Computed values

We ran HSE on TiInSi [Cmcm] and found that its electronic density of states near the Fermi level (within about 0.2 eV) is 0.327 states/eV per atom.

We ran GGA-PBEsol on RbAgH2Cl4 [I222] and found that its volume is 23.4 Å³ per atom.

When CaCd2La [Fm-3m] is calculated with r²SCAN, the ΔHf is -0.43 eV atom⁻¹.

When Rb2LiIrBr6 [P-3m1] (-2.4% biaxial strain in the (11-20) plane) is calculated with r²SCAN, the E_strain is 3.247 meV per atom and the mean in-plane stress (negative in compression) is -0.746 GPa.

We ran r2SCAN-L on Cd6ZnS7 [R3m] (remark: doubtful: it includes the strain energy of another functional's geometry) and found that its ΔHf is -0.79 eV atom⁻¹.

We ran r2SCAN+rVV10 on Hg5Se4Te [R-3m] (remark: doubtful: it includes the strain energy of another functional's geometry) and found that its ΔHf is -0.11 eV atom⁻¹.

When AuBiS2 [R-3m] ((0001) in-plane biaxial strain of -1.5%) is calculated with GGA-PBEsol (remark: without LO-TO splitting), the highest Γ-point phonon frequency is 397 1/cm.

When Pb3Sn2SeTe4 [R-3m] is calculated with r²SCAN, the mass per unit volume is 7.346 g/cc, the nearest-neighbor distance averaged over all atoms is 3.171 angstrom, the unit cell dimension a is 4.524 angstrom, the cell parameter along the c axis is 55.41 angstrom and the mean bond length between the Sn site and its 6 nearest neighbours is 3.185 angstrom.